tetragonal Mn3BN3 (P4/mmm, #123), on the lattice of Zn3BN3 by GGA-PBEsol → magnetic moment 1.63 μB/atom
orthorhombic Pb2SbNbO6 (Amm2, #38), +2.4% biaxial strain in the (001) plane by GGA-PBEsol → theoretical band gap 0.71 eV